Simulation summary

PBE0-D3(BJ) on r²SCAN+rVV10 geometries predicts that one H2O molecule in fluorinated silica glass (SiOF) at 7 at.% F (simulated as Si36F8O68) (at one cell's bottleneck, in a ring of 7 Si and 7 O atoms, centred 2.08 Å from the nearest atom of the undisturbed glass, closest contact H to O 2.17 Å) (remark: not checked against measurements; the glass is a bond-switching model; one of the path's saddles is unconfirmed, so the barrier may be too low) has a permeation energy barrier ΔE_perm (top of the easiest pathway through the glass, with the free gas as zero) of 0.14 eV and an overall diffusion barrier along the optimal minimum-energy path (MEP) through the glass, referenced to the lowest-energy site of 0.64 eV.